Calculated properties

triclinic FeCN₃H₆S₂ [P1̄, no. 2] was studied in r2SCAN+rVV10, where its compression modulus equals 20 GPa.
A (010)-oriented surface of orthorhombic Fe₃Mn₄Mo [Fmmm, no. 69] was studied in r²SCAN, where its surface formation energy equals 2.1 J m⁻².
zircon-type YAsO4 [I41/amd] was studied in an optimally tuned hybrid with spin-orbit coupling, where its calculated band gap Eg equals 7.4 eV.
Within r²SCAN, tetragonal Fe₂Y₂O₅F₂ [I4₁/amd, no. 141] is found to have a density of 5.17 g/cc, a signed distance to the hull of all other phases (positive above) of 177 meV atom⁻¹ and a cohesive energy (E_coh) of 5.94 eV per atom.
CuFeO2 [P41212] was studied in r2SCAN+U, where its rigidity modulus equals 18 GPa and its modulus of elasticity equals 51 GPa.
Within r²SCAN, orthorhombic MnCo₂Si [Imm2, no. 44] is found to have a largest atomic magnetic moment of 3.17 μB, a μ0M of 1.56 T, an unsigned degree of spin polarisation at EF of 31 % and an E(lowest non-FM order) − E(FM) of 33 meV per magnetic atom. Experiment gives MnCo2Si (Fm-3m) a saturation magnetisation of 1.282 T (bulk). Experiment gives MnCo2Si (Heusler, Fm-3m) an ordered moment of 3.57 μB (for Mn).
Within r2SCAN+rVV10, cubic TlRbGe₂Te₃ [P2₁3, no. 198] (no spin) is found to have a volume of 35 Å^3/atom.
tetragonal In₄Fe₂Zn₃Te₁₂ [I4̄2m, no. 121] was studied in r2SCAN+rVV10, where its volume equals 32 Å^3/atom.
MnBi [P4/mmm] was studied in r²SCAN, where its rigidity modulus equals 15 GPa and its modulus of elasticity equals 40 GPa.
monoclinic BeCd₂O₃ [P2₁, no. 4] was studied in r²SCAN, where its enthalpy of formation equals -1.8 eV per atom.
Within r2SCAN+rVV10, Mn3Rh4Ge [Im-3m] is found to have a magnetization M of 1.7 Bohr magnetons per atom.
orthorhombic Ge₂SiS₆ [Pna2₁, no. 33] was studied in r2SCAN+rVV10, where its magnetization M equals 0.0 Bohr magnetons per atom.
orthorhombic Ga₂O₃ [Cmc2₁, no. 36] was studied in r²SCAN, where its magnetization M equals 0.0 Bohr magnetons per atom.
Co6RhPt [P-6m2] was studied in r²SCAN, where its compression modulus equals 229 GPa.
1T-VS₂ [P3̄m1, no. 164] was studied in r2SCAN+rVV10 (remark: the magnetic order is undecided), where its magnetization M equals 0.3 Bohr magnetons per atom.
NaCu2O2 [Pnma] was studied in r2SCAN+U, where its stabilisation energy of spiral magnetic order with respect to the lowest-energy collinear order equals 1.4 meV per magnetic atom and its spin-spiral turn angle between the closest neighbors that turn, measured from collinear alignment equals 65 deg.